First-principles data

compound	space group	functional	remark	result
orthorhombic TaW$_{3}$Si$_{8}$	Pmmm	GGA-PBEsol	-	electronic density of states near the Fermi level (within about 0.4 eV) 0.212 states/eV per atom; G$_{VRH}$ 177.8 GPa; Young's modulus E in the Hill approximation 421.0 GPa; ν$_{H}$ 0.184; longitudinal wave velocity of the polycrystalline aggregate 6.864 km s⁻¹; shear sound speed (polycrystalline) 4.273 km s⁻¹
hexagonal MnP$_{2}$ (manganese diphosphide)	P6/mmm	vdW-DF	not the ground state	electronic density of states near the Fermi level (within about 0.4 eV) 0.799 states/eV per atom; max. atomic spin moment m$_{s}$ 3.732 Bohr magnetons
triclinic YScHf$_{2}$Ag$_{2}$	P$\bar{1}$	MS-PBEl	-	electronic density of states near the Fermi level (within about 0.4 eV) 0.828 states/eV per atom
monoclinic Rh$_{10}$SnPb	C2/m	r²SCAN	-	electronic density of states near the Fermi level (within about 0.4 eV) 1.182 states/eV per atom